Relaxed structures from a DFT study of 4H-SiC (P63mc) with Mn on 1.56% of the Si sites (7.6×10²⁰ cm⁻³); periodic array of neutral dopants, site beside 4 C (quasi-cubic), at the undoped r2SCAN lattice

They can include metastable forms, forms that only their symmetry keeps from distorting, and reference structures, such as a clean host or a free molecule. Many lattices were held, and may come from another functional.

A doped cell (64 C, 1 Mn and 63 Si atoms, net moment 3 μB), relaxed in r2SCAN on the undoped crystal's lattice:
128
Lattice="0 0 10.0772 12.3113 0 0 -6.1556 10.6619 0" pbc="T T T"
Si -1.542 2.677 0.003
Si 1.542 2.677 0.003
Si 4.617 2.666 -0.001
Si 7.695 2.666 -0.001
Si -3.076 5.332 0.002
Si 0 5.333 -0.001
Si 3.076 5.332 0.002
Si 6.156 5.331 -0.001
Si -4.608 7.988 0.003
Si -1.537 7.995 -0.001
Si 1.537 7.995 -0.001
Si 4.608 7.988 0.003
Si -3.066 10.658 0.003
Si 0 10.66 0.002
Si 3.066 10.658 0.003
C 0 0 1.927
C 3.084 0 1.89
C 6.156 -0.001 1.889
C 9.227 0 1.89
C -1.542 2.671 1.89
C 1.542 2.671 1.89
C 4.617 2.666 1.888
C 7.694 2.666 1.888
C -3.077 5.331 1.889
C 0 5.332 1.888
C 3.077 5.331 1.889
C 6.156 5.331 1.888
C -4.613 7.991 1.89
C -1.538 7.996 1.888
C 1.538 7.996 1.888
C 4.613 7.991 1.89
Si 0 1.789 2.513
Si 3.079 1.778 2.52
Si 6.156 1.777 2.519
Si 9.232 1.778 2.52
Si -1.539 4.446 2.521
Si 1.539 4.446 2.521
Si 4.616 4.443 2.519
Si 7.695 4.443 2.519
Si -3.075 7.106 2.521
Si 0 7.108 2.52
Si 3.075 7.106 2.521
Si 6.156 7.107 2.52
Si -4.606 9.767 2.513
Si -1.536 9.772 2.521
Si 1.536 9.772 2.521
Si 4.606 9.767 2.513
C 0 1.778 4.415
C 3.078 1.777 4.414
C 6.156 1.777 4.414
C 9.233 1.777 4.414
C -1.538 4.444 4.415
C 1.538 4.444 4.415
C 4.617 4.443 4.414
C 7.695 4.443 4.414
C -3.076 7.107 4.415
C 0 7.108 4.415
C 3.076 7.107 4.415
C 6.156 7.108 4.414
C -4.615 9.773 4.415
C -1.538 9.772 4.415
C 1.538 9.772 4.415
C 4.615 9.773 4.415
Si 0 0 5.037
Si 3.08 0 5.036
Si 6.156 0 5.039
Si 9.231 0 5.036
Si -1.54 2.668 5.036
Si 1.54 2.668 5.036
Si 4.617 2.666 5.039
Si 7.694 2.666 5.039
Si -3.078 5.331 5.039
Si 0 5.332 5.039
Si 3.078 5.331 5.039
Si 6.156 5.331 5.039
Si -4.615 7.994 5.036
Si -1.538 7.996 5.039
Si 1.538 7.996 5.039
Si 4.615 7.994 5.036
C 0 0 6.938
C 6.156 -0.001 6.926
C -1.539 2.669 6.924
C 1.539 2.669 6.924
C 4.616 2.665 6.928
C 7.695 2.665 6.928
C -3.077 5.331 6.926
C 0 5.332 6.927
C 3.077 5.331 6.926
C 6.156 5.331 6.928
C -4.613 7.994 6.924
C -1.538 7.996 6.927
C 1.538 7.996 6.927
C 4.613 7.994 6.924
C -3.074 10.66 6.924
C 3.074 10.66 6.924
Si 1.55 0.895 7.555
Si 4.619 0.888 7.56
Si 7.693 0.888 7.56
Si 10.762 0.895 7.555
Si 0 3.555 7.558
Si 3.079 3.556 7.56
Si 6.156 3.554 7.559
Si 9.233 3.556 7.56
Si -1.539 6.219 7.559
Si 1.539 6.219 7.559
Si 4.616 6.218 7.56
Si 7.696 6.218 7.56
Si -3.077 8.884 7.558
Si 0 8.885 7.559
Si 3.077 8.884 7.558
Si 6.156 8.872 7.555
C 1.62 0.935 9.435
C 10.691 0.935 9.435
C 6.156 8.791 9.435
C 4.627 0.888 9.454
C 7.684 0.888 9.454
C 0 3.558 9.452
C 3.083 3.563 9.454
C 6.156 3.554 9.453
C 9.229 3.563 9.454
C -1.539 6.22 9.454
C 1.539 6.22 9.454
C 4.611 6.211 9.454
C 7.7 6.211 9.454
C -3.074 8.883 9.452
C 0 8.885 9.454
C 3.074 8.883 9.452
Mn 0 0 10.042

A doped cell (64 C, 1 Mn and 63 Si atoms, net moment 3 μB), relaxed in r2SCAN on the undoped crystal's lattice:
128
Lattice="0 0 10.0772 12.3113 0 0 -6.1556 10.6619 0" pbc="T T T"
Si 3.08 0 0.001
Si 6.154 0 0.001
Si -1.539 2.667 0.001
Si 1.54 2.667 0.001
Si 4.617 2.665 0.001
Si 7.694 2.667 0.001
Si -3.078 5.331 0.001
Si 0 5.331 0.001
Si 3.077 5.329 0.001
Si 6.157 5.329 0.001
Si -4.616 7.996 0.001
Si -1.539 7.996 0.001
Si 1.538 7.996 0.001
C 0.07 0.041 1.874
C 3.087 0 1.889
C 6.146 0 1.889
C 9.163 0.041 1.874
C -1.539 2.67 1.889
C 1.543 2.674 1.889
C 4.617 2.665 1.889
C 7.69 2.674 1.889
C -3.078 5.331 1.889
C 0 5.331 1.889
C 3.073 5.323 1.889
C 6.161 5.323 1.889
C 4.617 7.915 1.874
C -4.613 7.994 1.889
C -1.539 7.996 1.889
C 1.535 7.994 1.889
Si 0.002 1.787 2.522
Si 3.078 1.777 2.519
Si 6.156 1.777 2.519
Si 9.231 1.787 2.522
Si -1.539 4.445 2.52
Si 1.537 4.443 2.521
Si 4.617 4.442 2.519
Si 7.696 4.443 2.521
Si -3.076 7.107 2.52
Si -0.002 7.107 2.52
Si 3.071 7.101 2.522
Si 6.163 7.101 2.522
Si -4.607 9.77 2.522
Si -1.539 9.771 2.521
Si 1.53 9.77 2.522
Mn 4.617 9.773 2.51
C 0.003 1.783 4.416
C 3.078 1.777 4.415
C 6.156 1.777 4.415
C 9.23 1.783 4.416
C -1.539 4.444 4.415
C 1.538 4.443 4.414
C 4.617 4.442 4.415
C 7.696 4.443 4.414
C -3.077 7.107 4.415
C -0.001 7.107 4.415
C 3.075 7.103 4.416
C 6.159 7.103 4.416
C -4.61 9.773 4.416
C -1.539 9.772 4.414
C 1.533 9.773 4.416
C 4.617 9.773 4.463
Si 0.013 0.008 5.034
Si 3.081 0 5.039
Si 6.152 0 5.039
Si 9.22 0.008 5.034
Si -1.539 2.668 5.039
Si 1.541 2.668 5.039
Si 4.617 2.665 5.037
Si 7.693 2.668 5.039
Si -3.078 5.331 5.04
Si 0 5.331 5.04
Si 3.077 5.328 5.039
Si 6.157 5.328 5.039
Si -4.615 7.995 5.039
Si -1.539 7.996 5.04
Si 1.537 7.995 5.039
Si 4.617 7.981 5.034
C 0.002 0.001 6.928
C 3.079 0 6.927
C 6.154 0 6.927
C 9.231 0.001 6.928
C -1.539 2.667 6.927
C 1.54 2.667 6.927
C 4.617 2.665 6.926
C 7.694 2.667 6.927
C -3.078 5.331 6.928
C 0 5.331 6.928
C 3.077 5.33 6.927
C 6.156 5.33 6.927
C -4.616 7.996 6.927
C -1.539 7.996 6.928
C 1.538 7.996 6.927
C 4.617 7.994 6.928
Si 1.543 0.891 7.556
Si 4.617 0.889 7.559
Si 7.691 0.891 7.556
Si 10.772 0.89 7.556
Si 0.001 3.554 7.559
Si 3.079 3.553 7.559
Si 6.155 3.553 7.559
Si 9.233 3.554 7.559
Si -1.539 6.219 7.559
Si 1.539 6.219 7.559
Si 4.617 6.215 7.556
Si 7.694 6.219 7.559
Si -3.077 8.885 7.559
Si 0 8.885 7.559
Si 3.077 8.884 7.556
Si 6.157 8.884 7.556
C 1.544 0.891 9.449
C 7.69 0.891 9.449
C 4.617 6.214 9.449
C 4.617 0.889 9.452
C 10.772 0.89 9.452
C 0 3.554 9.453
C 3.079 3.553 9.452
C 6.155 3.553 9.452
C 9.233 3.554 9.453
C -1.539 6.219 9.454
C 1.539 6.219 9.453
C 7.694 6.219 9.453
C -3.078 8.885 9.453
C 0 8.885 9.453
C 3.077 8.884 9.452
C 6.157 8.884 9.452
Si 0.002 0.001 10.071
Si 9.231 0.001 10.071
Si 4.617 7.994 10.071
